crystal & space group & method & GH [GPa] & E_Hill [GPa] & Hill-averaged Poisson ratio & isotropic aggregate VP [km s⁻¹] & polycrystalline shear wave velocity [km s⁻¹] & θD from the mean sound velocity [K] \\
\hline
Al4GeO8 & C2/m, monoclinic & MACE-MPA-0 (machine-learned potential) & 95.35 & 240.9 & 0.263 & 8.765 & 4.970 & 758.4 \\